Simulation summary

1. Ti4ZnCd (space group Pmmn, #59): r2SCAN (remark: without LO-TO splitting) ω_max(Γ) 281 cm-1
2. Ti3Ga7 (space group C2/m, #12): MACE-MPA-0 (machine-learned potential) heat of formation -0.41 eV atom⁻¹
3. Ni2TiO4 (space group Fd-3m): optB88-vdW maximum spin magnetic moment on a single atom 1.526 Bohr magnetons
4. Pd3InSnBi (space group R3): LDA theoretical E_gap 0.00 eV
5. C14H14Cl2CdN2O (space group P-1, #2): LDA (remark: doubtful) CBM effective mass 3.43 mₑ
6. Cd4HgZnTe6 (space group P3m1, #156), ε_[0001] = +3%, uniaxial: PBEsol ΔE vs. the undeformed cell 5.362 meV/atom, uniaxial stress (+ tensile, − compressive) 1.812 GPa
7. Nb4W5Mo (space group P4/mmm, #123): HSE06 density of states within about 0.2 eV of the Fermi energy 0.406 states/eV per atom
8. K3WO4F (space group P-43m, #215): HSE06 volume per atom 20.5 Å3/atom